Q: What does r2SCAN meta-GGA give for the V3N2 (0001) surface (space group R-3c, No. 167) (7.1 Å thick layer)?
A: The D(E) averaged from about 0.2 eV below to about 0.2 eV above EF is 0.820 states/eV per atom.

Task: estimate the DFT-LDA result for the ZrCo4Ge6 (001) surface (space group I-42m, No. 121) (12.8 Å thick layer).
Answer: D(E) averaged from about 0.2 eV below to about 0.2 eV above EF 0.464 states/eV per atom